First-principles data

ZnCaGe(11-20) slab [P-6m2], slab thickness = 8.4 Å by LDA (remark: doubtful: it includes the strain energy of another functional's geometry) → specific surface energy 1.33 J m⁻²
RhHf5Sb2(101) slab [I4/mcm], slab thickness = 9.8 Å by PBEsol → specific surface energy 1.69 J m⁻²
Ni4Cu [I4/m], (110) surface, 7.8 Å film by HSE12s (remark: doubtful: it includes the strain energy of another functional's geometry) → specific surface energy 0.79 J m⁻²
GaNiFe2(100) slab [I4/mmm], slab thickness = 5.2 Å by HSE06 (remark: doubtful: it includes the strain energy of another functional's geometry) → specific surface energy 1.76 J m⁻²